Compound, Space group, Functional, Result
Mg2Pd10AlGa3 intermetallic, "Amm2, No. 38", r2SCAN meta-GGA, mean distance from Ga to its 12 nearest neighbours 2.692 Å
Y2Pt10Al3Ga intermetallic, "Amm2, No. 38", r2SCAN meta-GGA, mean distance from Ga to its 12 nearest neighbours 2.705 Å
In5Ga3 intermetallic, "Fmmm, No. 69", r2SCAN meta-GGA, mean distance from Ga to its 12 nearest neighbours 3.212 Å
Mn6InGa3Al2, Cm, r2SCAN meta-GGA, mean distance from Ga to its 12 nearest neighbours 2.743 Å; mean distance from In to its 12 nearest neighbours 2.780 Å